DFT results

CoFe2Mn2 in R-3m, No. 166, (0001) slab, 9.9 Å thick; vdW-DF3-opt1; mean density of states in a window of roughly ±0.2 eV centred on EF: 1.357 states/eV per atom
NbW2Mo4 in Fmmm, (100) surface, 7.9 Å film; hybrid DFT (HSE06); mean density of states in a window of roughly ±0.2 eV centred on EF: 0.713 states/eV per atom
Cu2RhSc in I4/mmm, No. 139; LDA+SOC; mean density of states in a window of roughly ±0.2 eV centred on EF: 0.327 states/eV per atom; avg. Fermi velocity vF: 4.518 10⁵ m/s
PdBaGe2 in R-3m, No. 166, (11-20) slab, 12.8 Å thick; DFT (r2SCAN); mean density of states in a window of roughly ±0.2 eV centred on EF: 0.426 states/eV per atom
Ti2Rh3Cu in P-3m1, (10-10) surface, 7.4 Å film; DFT (PBEsol); mean density of states in a window of roughly ±0.2 eV centred on EF: 0.787 states/eV per atom
RuSc6Ge2 in P-62m, No. 189, (10-10) slab, 6.2 Å thick; DFT (PBEsol); mean density of states in a window of roughly ±0.2 eV centred on EF: 0.965 states/eV per atom
AlCuPtTi in F-43m, No. 216; r²SCAN+SOC; mean density of states in a window of roughly ±0.2 eV centred on EF: 0.358 states/eV per atom; avg. Fermi velocity vF: 2.545 10⁵ m/s
Au3Ag2In in Pmmn, (100) surface, 7.2 Å film; r²SCAN+SOC (remark: doubtful); mean density of states in a window of roughly ±0.2 eV centred on EF: 0.305 states/eV per atom
V2TaN in C2/m, No. 12, (001) slab, 11.2 Å thick; DFT (r2SCAN) (remark: doubtful); mean density of states in a window of roughly ±0.2 eV centred on EF: 0.605 states/eV per atom; electron spin polarization in an energy window around EF: -4.29 %; highest spin moment of any atom: 2.190 μB
SrCa2Mg2Ga2 in R-3m, (11-20) surface, 4.8 Å film; DFT (PBEsol); mean density of states in a window of roughly ±0.2 eV centred on EF: 0.890 states/eV per atom
Zr2PbC in P63/mmc, (11-20) surface, 6.7 Å film; r²SCAN+SOC; mean density of states in a window of roughly ±0.2 eV centred on EF: 0.637 states/eV per atom
In5Ag in Cmmm, No. 65; DFT (LDA); mean density of states in a window of roughly ±0.2 eV centred on EF: 0.437 states/eV per atom
Au2Ca5 in C2/c, No. 15, (001) slab, 3.8 Å thick; DFT (r2SCAN); mean density of states in a window of roughly ±0.2 eV centred on EF: 0.455 states/eV per atom
NbZrHfS6 in P312, No. 149; vdW-DF-cx; mean density of states in a window of roughly ±0.2 eV centred on EF: 0.484 states/eV per atom
Fe7GaAl4 in P-3m1, (10-10) surface, 3.5 Å film; DFT (r2SCAN); mean density of states in a window of roughly ±0.2 eV centred on EF: 0.561 states/eV per atom; electron spin polarization in an energy window around EF: -27.79 %; highest spin moment of any atom: 2.816 μB
CoTi2S4 in C2/m, (010) surface, 8.3 Å film; DFT (PBEsol) (remark: doubtful); mean density of states in a window of roughly ±0.2 eV centred on EF: 0.525 states/eV per atom; electron spin polarization in an energy window around EF: -4.76 %; highest spin moment of any atom: 0.801 μB
Al5Ir4Ti in P4/mmm, No. 123, (110) slab, 4.2 Å thick; DFT (PBEsol); mean density of states in a window of roughly ±0.2 eV centred on EF: 0.816 states/eV per atom
PtRu3GeSi3, (110)-cut slab, roughly 11 Å in thickness, outermost Si sites occupied by V; EV93; mean density of states in a window of roughly ±0.2 eV centred on EF: 0.549 states/eV per atom; electron spin polarization in an energy window around EF: 13.75 %; highest spin moment of any atom: 1.269 μB
CoSeS in P3m1, No. 156, 2D sheet, 2-layer slab; DFT (LDA); mean density of states in a window of roughly ±0.2 eV centred on EF: 0.671 states/eV per atom
TiW4 in I4/m, (110) surface, 10.0 Å film; hybrid DFT (HSE06); mean density of states in a window of roughly ±0.2 eV centred on EF: 0.664 states/eV per atom
RhZrMg2 in P4mm, No. 99; hybrid DFT (HSE06); mean density of states in a window of roughly ±0.2 eV centred on EF: 0.444 states/eV per atom; avg. Fermi velocity vF: 4.842 10⁵ m/s
RhNb, (101)-cut slab, roughly 11 Å in thickness, outermost Nb sites occupied by V; HSEsol; mean density of states in a window of roughly ±0.2 eV centred on EF: 0.520 states/eV per atom; electron spin polarization in an energy window around EF: 15.07 %; highest spin moment of any atom: 2.267 μB
InHf2N in R3m, No. 160; DFT (PBEsol); mean density of states in a window of roughly ±0.2 eV centred on EF: 0.377 states/eV per atom; avg. Fermi velocity vF: 4.595 10⁵ m/s; isotropic shear modulus μ (Hill approximation): 94.49 GPa; Hill-averaged Young's modulus: 235.5 GPa; elastic modulus C11: 286.8 GPa; elastic modulus C12: 74.85 GPa
GaZnNi2Sc4 in R-3m, No. 166, (10-10) slab, 6.6 Å thick; hybrid DFT (HSE06); mean density of states in a window of roughly ±0.2 eV centred on EF: 0.445 states/eV per atom